B2 thorium monoantimonide(110) surface, d_slab = 13.5 Å
functional: DFT (PBEsol)
DOS near E_F (about ±0.2 eV): 0.975 states/eV per atom

Mg4Sc5Au in P4/mmm, Al substituting for Mg (8-fold site), 1 in 16
functional: r2SCAN meta-GGA
DOS near E_F (about ±0.4 eV): 0.872 states/eV per atom

Ti3SiO(110) surface in Cmcm, orthorhombic, d_slab = 11.9 Å
functional: DFT (PBEsol)
calculated bandgap: 0.00 eV

KLiSO4 in P31c, Cd substituting for Li, 1 in 6
functional: OFR2
M_tot per cell: 1 μ_B
maximum local spin moment: 0.281 μ_B

Mg3WRh4 in I4/mmm, tetragonal, neutral vacancy on the Rh sublattice, calculated in a cell of 32 atoms
functional: DFT (PBEsol)
DOS near E_F (about ±0.4 eV): 0.458 states/eV per atom

HfCu2In(110) surface in Fm-3m, cubic, d_slab = 6.7 Å
functional: WC
calculated bandgap: 0.00 eV

orthorhombic perovskite strontium stannate in Pnma, orthorhombic, Na atom occupying a Sr lattice site, 1 of 8 replaced
functional: DFT (PBEsol)
energy of substitution: 4.96 eV

Y5Sn3 in I4/mcm, tetragonal
functional: DFT (PBEsol)
DOS near E_F (about ±0.4 eV): 1.058 states/eV per atom